Calculations on TiTa₂Si₆ (space group C222) with PBEsol yield a lowest zone-center optical phonon frequency (negative if imaginary) of 103.5 cm^-1, an electron-phonon mass enhancement parameter λ of 0.173 and an electronic mean free path ℓ at 300 K of 20.83 nm.

With r²SCAN, we obtain for 211 MAX phase Zr₂AlC a formation energy of -0.78 eV/atom.

With PET-OMAD-S (machine-learned potential), we obtain for ScMo₅ (space group Cmmm) a shear modulus (VRH average) of 78.42 GPa, an isotropic Young's modulus in the Voigt–Reuss–Hill (VRH) scheme of 208.5 GPa, a Hill-averaged Poisson ratio of 0.329, a polycrystalline P-wave velocity of 5.784 km/s, a speed of sound (shear waves, polycrystal) of 2.919 km/s and a Debye temperature derived from elastic moduli of 388.5 K.

Calculations on KNa₂Au₃SbP (space group R3m) with r²SCAN yield a lowest zone-center optical phonon frequency (negative if imaginary) of 33.00 cm^-1.

Calculations on BeAl₂Te₂Se₂ (space group P1) with r²SCANh (remark: doubtful: it includes the strain energy of another functional's geometry) yield an excess enthalpy over a mechanical mixture of I-4 BeAl₂Te₄ and I-4 BeAl₂Se₄ of 19.33 meV per atom.

Calculations on Cs2KRhF6 (space group Fm-3m) with PBEsol (remark: without LO-TO splitting) yield a top zone-centre optical mode of 531 cm^-1.

With PBEsol, we obtain for Zr₃MoSi₂ (space group Fmm2) a density of states within about 0.2 eV of the Fermi energy of 0.626 states/eV per atom, a shear modulus (VRH average) of 102.7 GPa, an isotropic Young's modulus in the Voigt–Reuss–Hill (VRH) scheme of 252.8 GPa, a ħω_p (directional average) of 3.454 eV, an orientationally averaged ρλ figure of merit of 15.54 10⁻¹⁶ Ω m² and a Hill-averaged Poisson ratio of 0.231.

Calculations on AuSn (space group P6/mmm) (cell parameters taken from CuSn) with HSE06 yield a lowest zone-center optical phonon frequency (negative if imaginary) of -94.08 cm^-1.